Cs2HgOH (P21/m)
functional: r²SCAN+rVV10
magnitude of e²qQ/h at the H site: 0.292 MHz
max. NQR freq. (H): 0.219 MHz

Co2Mn3Cr3O16 (Cm)
functional: r²SCAN+U
distance between the nearest chromium and oxygen atoms: 1.80 Å
distance between the nearest cobalt and oxygen atoms: 1.84 Å
distance between the nearest manganese and oxygen atoms: 1.88 Å

CrSr3SbO7 (#107)
functional: r²SCAN+U
conduction-band effective mass parallel to the ab plane: 0.55 mₑ
electron effective mass along c: 0.80 mₑ

MoNb3 (#225)
functional: r2SCAN meta-GGA
interband imaginary permittivity ε″ at 0.5 eV: 41
interband imaginary permittivity ε″ at 0.75 eV: 22
interband imaginary permittivity ε″ at 1 eV: 21
interband imaginary permittivity ε″ at 1.25 eV: 17
interband imaginary permittivity ε″ at 1.5 eV: 22
interband imaginary permittivity ε″ at 2 eV: 22

Sr2Zn3 (Cmcm)
functional: r2SCAN meta-GGA
density of states at the Fermi level: 0.81 per eV per atom

C16H26Co2O4P2 (#2)
functional: r²SCAN+rVV10
average QTAIM charge of Co: 0.56 e
average QTAIM charge of H: 0.05 e
average QTAIM charge of C: -0.08 e
average QTAIM charge of P: 1.92 e
average QTAIM charge of O: -1.24 e

TaOBr2 (C2/m)
functional: r²SCAN+rVV10
E_hull: 0.0 meV/atom
cohesive energy Ec: 5.34 eV per atom
mass per unit volume: 6.56 g cm⁻³
formation energy with SOC: -1.794 eV per atom

Cd2BiCsBr8 (#12)
functional: r²SCAN+rVV10
average volume per atom: 35.9 Å³/atom